Crystal; Symmetry; Case; Method; Remark; Result
Cu₃Ti₂; C2/m; same cell size and shape as Ti₂Pd₃; HSE06; doubtful: it relaxed to a cell whose proportions differ from the given one's by over 8%; electronic density of states near the Fermi level (within about 0.2 eV) 0.600 states/eV per atom
SnZrHfC; P3̄m1; -; HSEsol; -; electronic density of states near the Fermi level (within about 0.2 eV) 0.283 states/eV per atom
Al2P; P-3m1; -; PBEsol; -; electronic density of states near the Fermi level (within about 0.2 eV) 0.387 states/eV per atom
AlPtMo₃Nb₃; Pmm2; -; r²SCAN; -; electronic density of states near the Fermi level (within about 0.2 eV) 1.065 states/eV per atom
ordered In₀.₆Al₀.₄P₀.₈Sb₀.₂; R3m; +4.5% biaxial (0001) strain at constant perpendicular cell length; optB86b-vdW; -; electronic density of states near the Fermi level (within about 0.2 eV) 0.035 states/eV per atom
antiperovskite La3InO; Pm-3m; at 0.5 GPa; HSE06; -; electronic density of states near the Fermi level (within about 0.2 eV) 0.477 states/eV per atom
AlMoTi₂N₂; Imm2; under an applied pressure of 4 GPa; HSE06; -; electronic density of states near the Fermi level (within about 0.2 eV) 0.390 states/eV per atom
CuAgCaSi₂; I4̄m2; under an applied pressure of 1.5 GPa; LDA; -; electronic density of states near the Fermi level (within about 0.2 eV) 0.267 states/eV per atom
Cu₅Rh; Cmmm; [100], [001] shear strain component = +5.4%; HSE12s; -; "electronic density of states near the Fermi level (within about 0.2 eV) 0.245 states/eV per atom; strain energy Es 6.662 meV atom⁻¹; tangential stress 3.308 GPa"
PtV₃N; Pm3̄m; -; optB88-vdW+SOC; -; electronic density of states near the Fermi level (within about 0.2 eV) 0.955 states/eV per atom
W₅Sc; Cmmm; -; MVS; -; electronic density of states near the Fermi level (within about 0.2 eV) 0.653 states/eV per atom
ordered Sn₀.₅Si₀.₁₂₅Ge₀.₃₇₅; R3m; -; r²SCAN; -; electronic density of states near the Fermi level (within about 0.2 eV) 0.095 states/eV per atom
GaZnHfMg; Pmmm; same cell size and shape as MgTiZnGa; HISS; -; "electronic density of states near the Fermi level (within about 0.2 eV) 0.228 states/eV per atom; average band velocity magnitude at EF 8.302 10⁵ m/s"
MoP; P-6m2; +2.25% shear strain between [11-20] and [1-100]; PBEsol; -; "electronic density of states near the Fermi level (within about 0.2 eV) 0.390 states/eV per atom; average band velocity magnitude at EF 6.222 10⁵ m/s; direction-averaged Drude plasma frequency 5.547 eV; ρ × λ (directional average) 10.99 10⁻¹⁶ Ω m²; strain energy Es 2.623 meV atom⁻¹; tangential stress 2.606 GPa"
Ag₂Pt₃; P3̄m1; -; r2SCAN+SOC; -; electronic density of states near the Fermi level (within about 0.2 eV) 0.720 states/eV per atom
Si₂CGe; P4̄m2; [100] axis strained uniaxially by -1.5%; r2SCAN+SOC; -; electronic density of states near the Fermi level (within about 0.2 eV) 0.059 states/eV per atom
AgW₂Ta₂; I4/mmm; same cell size and shape as Ta₂W₂Ru; LDA; -; electronic density of states near the Fermi level (within about 0.2 eV) 0.807 states/eV per atom
SnTaZr₂; Cmcm; -; r²SCAN; -; electronic density of states near the Fermi level (within about 0.2 eV) 0.765 states/eV per atom
WRh2; Immm; -; PBEsol+SOC; -; electronic density of states near the Fermi level (within about 0.2 eV) 0.977 states/eV per atom
Hf2CuH2; I4/mmm; -; OFR2; -; electronic density of states near the Fermi level (within about 0.2 eV) 0.630 states/eV per atom
ordered Ag₂CdIn₀.₅Ga₀.₅; Cmmm; -; r2SCAN+SOC; -; electronic density of states near the Fermi level (within about 0.2 eV) 0.251 states/eV per atom
SnGaCu; P4/nmm; -; HSE06; -; electronic density of states near the Fermi level (within about 0.2 eV) 0.329 states/eV per atom
PtMo₂Nb; Ama2; -; r²SCAN; -; electronic density of states near the Fermi level (within about 0.2 eV) 1.090 states/eV per atom
BaZn2AlGe; Imm2; -; r²SCAN; -; "electronic density of states near the Fermi level (within about 0.2 eV) 0.268 states/eV per atom; direction-averaged Drude plasma frequency 3.993 eV; ρ × λ (directional average) 22.77 10⁻¹⁶ Ω m²"